Computed values

At the G0W0 with spin-orbit coupling level, MoS2 (R-3m, #166) shows a computed band gap of 1.42 eV.
At the r2SCAN meta-GGA level, LiAl2TaN4 (Pmn21, #31) (remark: without LO-TO splitting) shows a top zone-centre optical mode of 881 cm-1.
At the r2SCAN meta-GGA level, TiTaO4 (P21/c, #14) shows a modulus of elasticity in shear of 104 GPa and a modulus of elasticity in tension of 270 GPa.
At the DFT (PBEsol) level, the (103) surface of ThNiCuSi2 (I-4m2) (no spin) shows a surface energy γ of 1.63 J/m².
At the r2SCAN meta-GGA level, the La3MgSb5(11-20) surface (P63/mcm, #193) shows an electron work function of 3.78 eV.
At the rev-vdW-DF2 level, Rb2LiSbF6 (Fm-3m, #225) shows a mass per unit volume of 4.28 g cm⁻³ and a ΔE vs. competing phases of 56 meV/atom.
According to strained cells' stresses (r²SCAN+rVV10), ordered Mg0.75Cd0.25Sb2 (C222, #21) (temperature: 600, bands: hse06, carriers: electrons, doping: 19) has a longitudinal elastic modulus (AMSET input) of 54 GPa.
According to HSE06 hybrid DFT, Cs2CoTeO6 (P-3m1, #164) (temperature: 300) has a 4-phonon scattering normalised by total scattering for heat-transporting modes at room temperature (phonon Boltzmann equation, HSE06 hybrid DFT) of 15.8 % and a HSE06 BTE mean free path Λ50 at 50% thermal conductivity accumulation at room temperature of 13.6 nm.
According to r2SCAN meta-GGA, the (112) surface of Ca2MgPd2 (Immm) has a surface energy γ of 0.83 J/m².
At the r2SCAN meta-GGA level, Ta2Ir2InSb (I-42d, #122) shows a magnetization M of 0.00 Bohr magnetons per atom.
At the r²SCAN with independent particles and HSE06's gap, at long wavelengths level, Mg2AsN3 (Cmc21, #36) shows a zero-frequency birefringence at the independent-particle level of 0.028 and an independent-particle refractive index in the long-wavelength limit of 2.06.
According to r2SCAN meta-GGA, Ge2Te3 (P-31m, #162) has a cell volume per atom of 30.8 Å3/atom.
At the DFT (PBEsol) level, Ba4InSnSb2O12 (R-3m, #166) shows a mass per unit volume of 7.04 g cm⁻³, a ΔE vs. competing phases of 5 meV/atom and a density of states at the Fermi energy of 0.05 per eV per atom.
At the r2SCAN meta-GGA level, SiC (Pbca, #61) shows a mass per unit volume of 3.18 g cm⁻³ and an atomisation energy per atom of 6.40 eV per atom. Experimentally, SiC (phase not stated) has a density of 3.21 g/cm³ (platelets). Experimentally, SiC (zincblende, F-43m) has a cohesive energy of 6.15 eV per atom.
At the Boltzmann equation in r²SCAN+U level, NaAg3Bi2Ni4V6O24 (C2/c) (temperature: 300) shows a mode-averaged phonon linewidth normalized by frequency at room temperature in r2SCAN with a Hubbard U correction of 5.5 % and a relative coherence contribution to the lattice thermal conductivity at room temperature (r2SCAN+U) of 68 %.
According to r2SCAN meta-GGA, Zr5RuSb3 (P63/mcm, #193) has an incompressibility of 118 GPa.
At the HSE06 hybrid DFT level, Li6Hf2Zr5TiNi8In6Pb2 (R3m, #160) shows a computed band gap of 0.41 eV.
According to HSE06 hybrid DFT, KInSiTe4 (I222, #23) has a computed minimum vertical gap between the valence and conduction bands of 1.47 eV.
According to Boltzmann equation in the hybrid HSE06, with Na's mass set to 6.9, NaCuO2 (C2/m, #12) (temperature: 300, mass of: Na, mass: 6.9) has an average lattice thermal conductivity at room temperature from the Boltzmann transport equation (HSE06, mass of one element changed) of 30.23 W/m·K, a κL along the highest-κL direction with one element's mass modified (BTE, HSE06, 300 K) of 74.91 W/m·K, a smallest eigenvalue of κ_lat (HSE06, phonon BTE, T = 300 K, one element's mass altered) of 5.68 W/m·K, a κL,max/κL,min at room temperature (HSE06 phonon BTE, mass of one element altered) of 13.18, an average κL without isotope scattering at room temperature (HSE06 BTE, one element's mass modified) of 30.62 W/m·K and an average phonon linewidth-to-frequency ratio at room temperature from the HSE06 Boltzmann transport equation with the mass of one element altered of 2.35 %.
At the r2SCAN meta-GGA level, the RuOs3Si4(110) surface (Im-3m, #229) shows a surface energy γ of 1.83 J/m².
According to HSE06 hybrid DFT, Bi2Hg3O6 (R-3c, #167) has a computed minimum vertical gap between the valence and conduction bands of 3.58 eV.
At the r2SCAN meta-GGA level, the Lu3TaO7(021) surface (C2221, #20) shows a surface energy γ of 1.27 J/m².
At the r2SCAN meta-GGA level, Cu2CdGeSe3S (Cm, #8) shows a mass per unit volume of 5.43 g cm⁻³, a ΔE vs. competing phases of 9 meV/atom and an atomisation energy per atom of 3.35 eV per atom.
At the r2SCAN meta-GGA level, CuB6AsSe (Pmna, #53) shows a formation energy from the elements of -0.04 eV per atom.
According to r2SCAN meta-GGA, the Ti4In2B2C(0001) surface (R-3m, #166) has a surface energy γ of 1.86 J/m².
According to G0W0@r²SCAN, with r²SCAN's spin-orbit correction, LiGaO2 (P41212, #92) (wavelength: 193, thickness: 1200, diameter: 40, bias: 3, gap: G0W0, bands: semilocal) has a computed photodiode band gap of 6.25 eV.
At the r²SCAN+rVV10 level, Hg3Zn3Se2S4 (P-4m2, #115) shows a magnetization M of 0.00 Bohr magnetons per atom.
According to r²SCAN+rVV10, Rb7Th2PSe10 (Cm, #8) has a formation energy from the elements of -1.46 eV per atom.
At the r2SCAN meta-GGA level, TiBe2C2 (P-3m1, #164) shows a mass per unit volume of 3.67 g cm⁻³, a ΔE vs. competing phases of 16 meV/atom, an atomisation energy per atom of 6.05 eV per atom and a density of states at the Fermi energy of 0.08 per eV per atom.
According to r2SCAN meta-GGA, TiW7 (Im-3m, #229) has an incompressibility of 294 GPa.
At the Boltzmann equation in PET-MAD, on a structure that the potential relaxed and DFT didn't level, Li2MgSiS4 (I-4, #82) (temperature: 300) shows a coherence (tunnelling) conductivity normalised to total κL at room temperature (BTE, MLIP force constants) of 1.04 %, a four-phonon scattering rate normalized to the total rate for heat-carrying phonons at room temperature (BTE with MLP force constants) of 11.1 %, a mean free path above which phonons carry half of the heat at room temperature (Boltzmann transport, machine-learned potential) of 84.0 nm, a κL along a at room temperature (MLIP, BTE) of 9.56 W/m·K, a MLIP-based phonon thermal conductivity in the b direction at room temperature from Boltzmann transport theory of 9.56 W/m·K and a lattice contribution to the c-axis thermal conductivity at room temperature from Boltzmann transport theory with a machine learning potential (MLP) of 12.84 W/m·K.
At the r²SCAN+U level, CoAuO2 (P63/mmc) shows a mass per unit volume of 10.88 g cm⁻³ and a ΔE vs. competing phases of -37 meV/atom.